## La2O3 (P6/mmm)
PBE results
remark: doubtful: it includes the strain energy of another functional's geometry
total-energy difference E − E_Ia-3: 233.5 meV per atom

## open-framework Si (Si24)
PBE results
remark: doubtful: it includes the strain energy of another functional's geometry
total-energy difference E − E_Ia-3: -67.82 meV per atom